First-principles data

At the DFT-r2SCAN level, a Chevrel-phase Mo3S4(10-11) slab shows a vacuum work function of 5.3 eV.

At the DFT-r2SCAN level, a cubic V7Pt(110) slab (space group Im-3m, no. 229) shows a specific surface energy of 2.8 J/m².

At the DFT-r2SCAN level, monoclinic MnMo17N36 (space group Cm, no. 8) shows a largest atomic magnetic moment of 1.18 μ_B, a Js of 0.02 T and an E(lowest non-FM order) − E(FM) of 1 meV per magnetic atom.

At the DFT-r2SCAN level, Y11RhF36 (space group P1) shows a compression modulus of 112 GPa.